Calculated properties

According to one-shot HSE06 on r2SCAN+rVV10 orbitals and geometries, a free-standing (111) film of 5 cation layers cut from polar orthorhombic (Pca21) ZrO2 (polar axis c, in-plane lattice relaxed, with areas as cut, bare) (remark: not checked against measurements; includes the effect of the field from its faces' net charge) has a slab energy in excess of the bulk crystal divided by the total area of both surfaces of 1.202 J/m² and an energy above the bulk monoclinic (P21/c) polymorph of 405.6 meV per cation.
At the HSE06 on r2SCAN+rVV10 geometries level, a free-standing (101)-oriented film of polar orthorhombic HfO₂ (Pmn21, 6 cation layers thick) (indexed on a 3.4 × 5.1 × 3.8 Å cell, with 1 × (F⁻ added on the positive face and O replaced by F on the negative face) per 26 Å² cell) (remark: not checked against measurements; includes the effect of the field from its faces' net charge; it may have no barrier to the lower form; only metastable) shows a surface excess energy per unit area, averaged over the top and bottom surfaces and referenced to the crystal and free HF and H₂O at 0 K of 1.145 J/m² and an excess energy over the bulk monoclinic (P21/c) polymorph and free HF and H₂O molecules at 0 K of 446.9 meV per cation.
At the r2SCAN+rVV10 level, a free-standing (001) film of 6 cation layers cut from polar orthorhombic (Pca21) Hf0.5Zr0.5O2 (polar axis c, Hf and Zr in alternate planes, with 1 × (O added as a peroxide) on each face per 26 Å² cell, faces named by its polarization as cut) (remark: not checked against measurements; the film left that phase as it relaxed, and what it became depends on the search) shows a surface excess energy per unit area relative to the parent crystal and gaseous O₂ at 0 K, averaged over both sides of 1.795 J/m², an excess energy over the bulk monoclinic (P21/c) polymorph and free O₂ molecules at 0 K of 533.0 meV per cation and an E_vac at the face with positive polarisation charge referenced to E_vac at the face with negative polarisation charge of 0.00 eV.